DFT results

compound	space group	case	method	remark	result
AuPd₃Y₂	#99	+1% uniaxial strain along [100]	r2SCAN+SOC	doubtful	average DOS within approximately ±0.2 eV of the Fermi level 0.398 states/eV per atom
ordered GaAs₀.₅P₀.₅	#26	-	r²SCAN	-	bulk modulus K 80 GPa
UNCl	P4/nmm	-	GGA-PBEsol	doubtful	average DOS within approximately ±0.2 eV of the Fermi level 1.728 states/eV per atom; near-EF spin polarization 98.57 %
Au₂PdZn₅	#139	-	optB86b-vdW	doubtful: it includes the strain energy of another functional's geometry	formation energy per atom -0.25 eV per atom